DFT results

With r²SCAN+rVV10, we obtain for a free-standing (001) film of 6 cation layers cut from monoclinic (P21/c) Hf0.5Zr0.5O2 (Hf and Zr in alternate planes, with 1 × (O replaced by NH) on each face per 27 Å² cell) (remark: not checked against measurements) a surface stress component parallel to the 5.11 Å lattice vector (positive = tensile) of 2.11 N/m, an in-plane surface stress normal to the 5.11 Å lattice vector (positive = tensile) of 4.10 N/m and an absolute value of the shear surface stress τxy with x parallel to the 5.11 Å lattice vector of 5.07 N/m.